DFT results

Task: estimate the r2SCAN+rVV10 result for Zr2Co2BiSb (P-4m2).
Answer: mass per unit volume 9.21 g cm⁻³, energy relative to competing phases 3 meV atom⁻¹ and cohesive energy 5.15 eV per atom

Q: What does r²SCAN give for BAsS4 (I-4)?
A: The mass per unit volume is 2.87 g cm⁻³, the energy relative to competing phases is 98 meV atom⁻¹ and the cohesive energy is 3.68 eV per atom.

Task: estimate the r2SCAN+U result for CrVO4 (Pna21).
Answer: mass per unit volume 4.75 g cm⁻³

Task: estimate the r²SCAN result for CuFeVS4 (P-42c).
Answer: mass per unit volume 3.16 g cm⁻³ and cohesive energy 4.28 eV per atom

Task: estimate the r2SCAN+D4 result for chalcopyrite silver aluminium selenide (I-42d).
Answer: mass per unit volume 5.00 g cm⁻³ and energy relative to competing phases -44 meV atom⁻¹
In the lab, it shows a density of 5.07 g/cm³ (chalcopyrite, X-ray).

Q: What does r²SCAN give for CsCeNi4As4 (P4/mmm)?
A: The mass per unit volume is 6.74 g cm⁻³, the cohesive energy is 4.11 eV per atom and the N(E_F) is 0.55 per eV per atom.

Task: estimate the r2SCAN+U result for CuNiO(SO4) (C2/m).
Answer: mass per unit volume 4.05 g cm⁻³ and energy relative to competing phases 56 meV atom⁻¹

Task: estimate the r²SCAN result for RbCr2MoO8 (P3m1).
Answer: mass per unit volume 3.45 g cm⁻³, energy relative to competing phases 15 meV atom⁻¹ and cohesive energy 5.15 eV per atom